Computed values

Formula	Space group	System	Functional	Remark	Result
Sr3Si2P4	C2/c	-	r2SCAN + SOC	The undoped crystal's own electrons and holes change the coefficient by 10 μV/K or more up to 10¹⁸ per cm³ at 900 K, and the second set's often at heavier doping and lower temperature too. Those values hang on the gap, and on giving electrons and holes the same relaxation time. r2SCAN usually makes a gap too narrow. HSE06 gives these bands a gap of 1.56 eV	Seebeck coefficient at zero doping and T = 600 K -646 uV/K; Seebeck coefficient at zero doping and T = 900 K -487 uV/K
Ba2CuO2Br	R-3m	holes	HSE06 + SOC	The holes are so heavy that they may hop rather than move in bands, which the calculation assumes	600 K Seebeck coefficient when doped to 1e+18 carriers per cubic centimeter 858 uV/K; 600 K Seebeck coefficient when doped to 1e+19 carriers per cubic centimeter 660 uV/K; 600 K Seebeck coefficient when doped to 1e+20 carriers per cubic centimeter 461 uV/K; 600 K Seebeck coefficient when doped to 1e+21 carriers per cubic centimeter 261 uV/K